{"formula": "cyclopentadiene adsorbed on Al-terminated NiAl(100)", "xc": "optB88-vdW//rev-vdW-DF2", "remark": "the same calculation in rev-vdW-DF2 missed its lab check on binding energies", "harmonic ΔG_ads at 200 °C, 10 Pa [eV]": -1.37, "harmonic ΔG_ads at 300 °C, 10 Pa [eV]": -1.08, "harmonic ΔG_ads at 400 °C, 10 Pa [eV]": -0.79}
{"formula": "AlCl adsorbed on RuAl(110) exposing both Al and Ru atoms", "xc": "optB88-vdW//rev-vdW-DF2", "remark": "the same calculation in rev-vdW-DF2 missed its lab check on binding energies", "harmonic ΔG_ads at 200 °C, 10 Pa [eV]": -1.76, "harmonic ΔG_ads at 300 °C, 10 Pa [eV]": -1.53, "harmonic ΔG_ads at 400 °C, 10 Pa [eV]": -1.30}
{"formula": "Ir(acetylacetonate)3 adsorbate on the Ir(100) slab", "case": "acac: acetylacetonate", "xc": "optB88-vdW//rev-vdW-DF2", "remark": "the same calculation in rev-vdW-DF2 missed its lab check on binding energies", "harmonic ΔG_ads at 200 °C, 10 Pa [eV]": -1.37, "harmonic ΔG_ads at 300 °C, 10 Pa [eV]": -0.99, "harmonic ΔG_ads at 400 °C, 10 Pa [eV]": -0.61}
{"formula": "AlCl2I adsorbed on Al-terminated D023-ZrAl3(110)", "xc": "rev-vdW-DF2", "remark": "this method missed its lab check on binding energies", "harmonic ΔG_ads at 200 °C, 10 Pa [eV]": -1.03, "harmonic ΔG_ads at 300 °C, 10 Pa [eV]": -0.76, "harmonic ΔG_ads at 400 °C, 10 Pa [eV]": -0.50}
{"formula": "adsorbed SiCl2I2 on Si-terminated Mo5Si3(110)", "xc": "optB88-vdW//rev-vdW-DF2", "remark": "the same calculation in rev-vdW-DF2 missed its lab check on binding energies", "harmonic ΔG_ads at 200 °C, 10 Pa [eV]": 0.48, "harmonic ΔG_ads at 300 °C, 10 Pa [eV]": 0.74, "harmonic ΔG_ads at 400 °C, 10 Pa [eV]": 1.00}